At the DFT-r2SCAN level, the Au2Pd(001) surface in I4/mmm, tetragonal (6.0 Å thin film) (remark: doubtful: the k-mesh, or the interpolation on it, may be too coarse) shows a density of states within about 0.2 eV of the Fermi level of 0.396 states/eV per atom.